DFT results

compound & system & method & remark & ¹⁷O quadrupole coupling constant (C_Q) [MHz] & quadrupolar asymmetry parameter ηQ \\
\hline
amorphous InGaZnO4 & O atom (neighbours Ga at 1.83 Å (which has 4 O), Ga at 1.92 Å (4 O), In at 2.28 Å (4 O); 2.8 Å from the defect) at an O vacancy (charge 0; the missing O was bonded to 2 In and 2 Ga; nearest metals In at 1.6 Å, Ga at 2.0 Å, Ga at 2.4 Å, In at 2.6 Å and Zn at 2.9 Å) & HSE06 on r2SCAN geometries & such values missed their lab check; a learned potential made the glass & 4.79 & 0.58 \\